Computed values

* TiTa4W3 (Pmmm): r²SCAN average volume per atom 17.0 Å³ per atom
* rhombohedral La2Te (#166): GGA-PBEsol average volume per atom 36.8 Å³ per atom